Simulation summary

DFT-PBEsol run on Zn3S2Se (space group Cm), -2.4% uniaxial strain along [100], other dimensions held finished: average electron effective mass = 0.16 m_e